Calculations on ordered GaSe0.625S0.375 (P3m1) (at 0.5 GPa) with HSE06+D3 yield a calculated bandgap energy of 2.03 eV.
With CAM-B3LYP, we obtain for CB4Cl6O (R3m) (+1.5% shear strain between [11-20] and [0001]) a calculated direct band gap of 8.616 eV.
Calculations on Co2IrW2Si4 (P3m1) with SCAN (remark: doubtful: it includes the strain energy of another functional's geometry) yield a ΔEf of -0.25 eV/atom.
With r²SCAN, we obtain for Mg7Se6Te (R3m) a hole eff. mass (directional harmonic avg.) of 0.530 m₀.
Calculations on ZnSnPb2Se4 (Pm) with GGA-PBEsol yield a cell volume per atom of 30.0 Å³ per atom.
Calculations on CO (Pnma) (at 1 GPa) with BEEF-vdW yield an electron effective mass of 1.45 m₀.
Calculations on In4NAs3 (Pmm2) (+1.5% biaxial strain in the (001) plane) with HSE yield a calculated bandgap energy of 0.00 eV.
Calculations on WMo3N4 (C2/m) (+2% uniaxial strain along [001]) with GGA-PBEsol yield a near-Fermi-level density of states (DOS, window half-width ≈ 0.2 eV) of 0.440 states/eV per atom, an energy difference ΔE with respect to the unstrained lattice of 6.035 meV/atom and a stress along the uniaxial loading direction (positive for tension) of 9.887 GPa.
With DFT-LDA, we obtain for InNi2Co2U (C2221) (remark: doubtful: it includes the strain energy of another functional's geometry) a ΔEf of -0.18 eV/atom.
With r²SCAN+D3(BJ)-ATM, we obtain for C10H6As4Se4 (Fmmm) a calculated bandgap energy of 0.51 eV.
With PBEsol+DMFT, we obtain for FeMnYSi2 (F222) (I-4m2 order) a highest long-lived on-site d-electron moment in the paramagnetic (PM) phase of 2.037 μB and a maximum short-time (τ = 0) d-shell moment of 2.613 μB.
With MACE-MPA-0 (machine-learned potential), we obtain for RuScNa2O6 (Fm-3m) (remark: without LO-TO splitting) a maximum zone-center phonon frequency (no LO-TO splitting) of 786 1/cm.